Calculated properties

Task: estimate the r2SCAN-D4//ωB97X-D3(BJ) result for gaseous Mo(SiH2Br)Br3 (remark: the singlet is spin-contaminated, so the true gap may be twice this).
Answer: singlet–triplet gap (E_S − E_T) 37.2 kJ/mol